DFT results

reaction CN* → C* + N* on Ir(111) precovered with 7.8 CH per nm², in-plane cell area 1.03 nm² by rev-vdW-DF2 (remark: the barrier may be too high, as the path starts above the reactants' lowest state) => breaking C-N bond distance at the TS 1.92 Å, TS imaginary mode frequency with a frozen slab (absolute value) 534 1/cm, net adsorbate charge at the transition state from Bader analysis -0.91 e, ΔZPE‡ (forward) -0.07 eV
noncentrosymmetric orthorhombic Pca2₁ polymorph of HfO₂, (101) orientation, -1% biaxial strain, uniform P reversal, polar ↔ spacer layer exchange by r2SCAN+rVV10 (remark: not checked against measurements) => polarization reversal barrier 64.7 meV per formula unit, half the switched polarization along c 56.1 μC/cm², out-of-plane spontaneous polarisation 40.7 μC/cm²